orthorhombic Ra₂WO₅ (Pna2₁), temperature: 300 | DFT-r2SCAN | lattice thermal conductivity in its best direction at 300 K by the Boltzmann equation in r2SCAN: 1.96 W/(m K) | mean lattice thermal conductivity with one isotope of each element at 300 K by the Boltzmann equation in r2SCAN: 1.32 W/(m K) | share of the heat-carrying phonons' scattering that is by four-phonon collisions at 300 K by the Boltzmann equation in r2SCAN: 7 % | free path beyond which half of the heat is carried at 300 K by the Boltzmann equation in r2SCAN: 8.0 nm
monoclinic Th₂AsO₃ (C2/m), temperature: 300 | DFT-r2SCAN | lattice thermal conductivity in its best direction at 300 K by the Boltzmann equation in r2SCAN: 8.66 W/(m K) | lattice thermal conductivity in r2SCAN at 300 K in the worst direction: 3.09 W/(m K) | ratio of the lattice thermal conductivity in r2SCAN at 300 K in the best direction to that in the worst: 2.8 | mean lattice thermal conductivity with one isotope of each element at 300 K by the Boltzmann equation in r2SCAN: 6.54 W/(m K) | mean width of the phonons, as a share of their frequency, at 300 K by the Boltzmann equation in r2SCAN: 1.9 % | free path beyond which half of the heat is carried at 300 K by the Boltzmann equation in r2SCAN: 28.6 nm
HgBeF4 (I41/a), temperature: 300 | DFT-r2SCAN | lattice thermal conductivity in its best direction at 300 K by the Boltzmann equation in r2SCAN: 2.71 W/(m K) | mean lattice thermal conductivity with one isotope of each element at 300 K by the Boltzmann equation in r2SCAN: 2.39 W/(m K) | mean width of the phonons, as a share of their frequency, in r2SCAN at 300 K: 3.9 % | share of the heat-carrying phonons' scattering that is by four-phonon collisions at 300 K by the Boltzmann equation in r2SCAN: 11 % | free path beyond which half of the heat is carried at 300 K by the Boltzmann equation in r2SCAN: 9.6 nm
LiBaF3 (Pm-3m), temperature: 300 | DFT-r2SCAN | lattice thermal conductivity in its best direction at 300 K by the Boltzmann equation in r2SCAN: 3.26 W/(m K) | lattice thermal conductivity in its worst direction at 300 K by the Boltzmann equation in r2SCAN: 3.26 W/(m K) | ratio of the best direction's lattice thermal conductivity to the worst's at 300 K by the Boltzmann equation in r2SCAN: 1.00 | mean lattice thermal conductivity with one isotope of each element at 300 K by the Boltzmann equation in r2SCAN: 3.27 W/(m K) | mean width of the phonons, as a share of their frequency, in r2SCAN at 300 K: 4.7 % | share of the lattice thermal conductivity that is tunnelling between modes at 300 K by the Boltzmann equation in r2SCAN: 10 %
chalcopyrite CdSiAs2 (I-42d), temperature: 300, grain: 50 | r2SCAN+rVV10 | lattice thermal conductivity in its best direction at 300 K by the Boltzmann equation in r2SCAN: 7.65 W/(m K) | lattice thermal conductivity in its worst direction at 300 K by the Boltzmann equation in r2SCAN: 6.99 W/(m K) | ratio of the best direction's lattice thermal conductivity to the worst's at 300 K by the Boltzmann equation in r2SCAN: 1.09 | mean lattice thermal conductivity with one isotope of each element at 300 K by the Boltzmann equation in r2SCAN: 7.54 W/(m K) | mean width of the phonons, as a share of their frequency, at 300 K by the Boltzmann equation in r2SCAN: 1.0 % | free path beyond which half of the heat is carried at 300 K by the Boltzmann equation in r2SCAN: 212.7 nm
tetragonal CdPdF₄ (I4/mcm), temperature: 300 | DFT-r2SCAN | lattice thermal conductivity in its best direction at 300 K by the Boltzmann equation in r2SCAN: 5.55 W/(m K) | lattice thermal conductivity in its worst direction at 300 K by the Boltzmann equation in r2SCAN: 4.12 W/(m K) | ratio of the best direction's lattice thermal conductivity to the worst's at 300 K by the Boltzmann equation in r2SCAN: 1.35 | mean lattice thermal conductivity with one isotope of each element at 300 K by the Boltzmann equation in r2SCAN: 4.62 W/(m K) | mean width of the phonons, as a share of their frequency, in r2SCAN at 300 K: 3.5 % | share of the lattice thermal conductivity that is tunnelling between modes at 300 K by the Boltzmann equation in r2SCAN: 9 %
orthorhombic CuZn₂GaS₄ (Pmn2₁), temperature: 300 | DFT-r2SCAN | lattice thermal conductivity in its best direction at 300 K by the Boltzmann equation in r2SCAN: 15.92 W/(m K) | lattice thermal conductivity in its worst direction at 300 K by the Boltzmann equation in r2SCAN: 15.53 W/(m K) | ratio of the best direction's lattice thermal conductivity to the worst's at 300 K by the Boltzmann equation in r2SCAN: 1.03 | mean lattice thermal conductivity with one isotope of each element at 300 K by the Boltzmann equation in r2SCAN: 15.90 W/(m K) | mean width of the phonons, as a share of their frequency, at 300 K by the Boltzmann equation in r2SCAN: 2.4 % | share of the lattice thermal conductivity that is tunnelling between modes at 300 K by the Boltzmann equation in r2SCAN: 1 %
tetragonal La₄AsO₄I (P4/mmm), temperature: 300 | r2SCAN+rVV10 | lattice thermal conductivity in its best direction at 300 K by the Boltzmann equation in r2SCAN: 5.99 W/(m K) | lattice thermal conductivity in r2SCAN with dispersion forces at 300 K in the worst direction: 1.19 W/(m K) | ratio of the lattice thermal conductivity in r2SCAN with dispersion forces at 300 K in the best direction to that in the worst: 5.0 | mean lattice thermal conductivity with one isotope of each element at 300 K by the Boltzmann equation in r2SCAN: 4.39 W/(m K) | mean width of the phonons, as a share of their frequency, in r2SCAN with dispersion forces at 300 K: 2.0 % | share of the lattice thermal conductivity that is tunnelling between modes at 300 K by the Boltzmann equation in r2SCAN: 3 %
Cs3Na2TaO5 (P-1) | DFT-r2SCAN | lattice thermal conductivity in its best direction at 300 K by the Boltzmann equation in r2SCAN: 0.88 W/(m K) | free path beyond which half of the heat is carried at 300 K by the Boltzmann equation in r2SCAN: 3.4 nm | mean lattice thermal conductivity with one isotope of each element at 300 K by the Boltzmann equation in r2SCAN: 0.73 W/(m K) | share of the heat-carrying phonons' scattering that is by four-phonon collisions at 300 K by the Boltzmann equation in r2SCAN: 14 %
monoclinic Cs₂CaSiO₄ (P2₁/m), temperature: 300 | DFT-r2SCAN | lattice thermal conductivity in its best direction at 300 K by the Boltzmann equation in r2SCAN: 1.55 W/(m K) | mean lattice thermal conductivity with one isotope of each element at 300 K by the Boltzmann equation in r2SCAN: 1.39 W/(m K) | share of the heat-carrying phonons' scattering that is by four-phonon collisions at 300 K by the Boltzmann equation in r2SCAN: 14 % | free path beyond which half of the heat is carried at 300 K by the Boltzmann equation in r2SCAN: 15.5 nm
orthorhombic CaNb₂S₄ (Pbcm), temperature: 300 | DFT-r2SCAN | lattice thermal conductivity in its best direction at 300 K by the Boltzmann equation in r2SCAN: 9.12 W/(m K) | mean lattice thermal conductivity with one isotope of each element at 300 K by the Boltzmann equation in r2SCAN: 6.22 W/(m K) | share of the heat-carrying phonons' scattering that is by four-phonon collisions at 300 K by the Boltzmann equation in r2SCAN: 5 % | free path beyond which half of the heat is carried at 300 K by the Boltzmann equation in r2SCAN: 36.0 nm
rhombohedral RhIrS₃ (R3̄), temperature: 300 | DFT-r2SCAN | lattice thermal conductivity in its best direction at 300 K by the Boltzmann equation in r2SCAN: 22.67 W/(m K) | lattice thermal conductivity in its worst direction at 300 K by the Boltzmann equation in r2SCAN: 22.52 W/(m K) | ratio of the best direction's lattice thermal conductivity to the worst's at 300 K by the Boltzmann equation in r2SCAN: 1.01 | mean lattice thermal conductivity with one isotope of each element at 300 K by the Boltzmann equation in r2SCAN: 22.84 W/(m K) | mean width of the phonons, as a share of their frequency, at 300 K by the Boltzmann equation in r2SCAN: 0.4 % | share of the lattice thermal conductivity that is tunnelling between modes at 300 K by the Boltzmann equation in r2SCAN: 0.0 %